Computed values

According to GGA-PBEsol, ordered Ga$_{0.25}$Al$_{0.75}$N [Cm] (Cm order with 42% unlike pairs) has an energy per atom referenced to the Pm atomic arrangement of 0.393 meV/atom.
At the r²SCAN level, Pb8S3Se5 [Pmm2] shows an energy per atom referenced to the Pm atomic arrangement of -0.844 meV/atom.
At the HSE level, ordered SnS$_{0.25}$Se$_{0.75}$ [Cm] (remark: doubtful: it includes the strain energy of another functional's geometry) shows an energy per atom referenced to the Pm atomic arrangement of -1.344 meV/atom.
According to PET-MAD-S 1.6 (machine-learned potential), HfTaC2 [P2/m] (P4/mmm order) has an energy per atom referenced to the Pm atomic arrangement of 17.14 meV/atom.
According to PET-MAD-S 1.6 (machine-learned potential), Zr$_{2}$CN [Pnma] has an energy per atom referenced to the Pm atomic arrangement of -0.249 meV/atom.
According to LDA, AlInGa2P3As [Imm2] (remark: doubtful: it includes the strain energy of another functional's geometry) has an energy per atom referenced to the Pm atomic arrangement of -0.156 meV/atom.
At the HSE level, HfMoO5 [Cm] (Cm order with 71% unlike pairs) (remark: doubtful: it includes the strain energy of another functional's geometry) shows an energy per atom referenced to the Pm atomic arrangement of -52.80 meV/atom.
At the r²SCAN level, ordered In$_{0.5}$Al$_{0.5}$Sb$_{0.25}$P$_{0.25}$As$_{0.5}$ [P1] (P1 order with 56% unlike pairs) shows an energy per atom referenced to the Pm atomic arrangement of 2.555 meV/atom.